Computed values

## VPd₆CuAu (space group Cm)
DFT-PBEsol results
enthalpy of formation: -0.15 eV per atom

## Rh2Cu5NiPd4 (space group I4mm)
PET-OMat-S (machine-learned potential) results
enthalpy of formation: -0.02 eV per atom

## MgSc2Se (space group R-3m)
DFT-PBEsol results
enthalpy of formation: -0.80 eV per atom

## Zr2AlSi2 (space group Immm)
rev-vdW-DF2 results
remark: doubtful: it includes the strain energy of another functional's geometry
enthalpy of formation: -0.76 eV per atom